When Ti6Al3CN2 (Cm) is calculated with optB86b-vdW (remark: doubtful: it includes the strain energy of another functional's geometry), the mixing energy relative to Ti2AlN and Ti2AlC in the R3m structure is -9.158 meV atom⁻¹.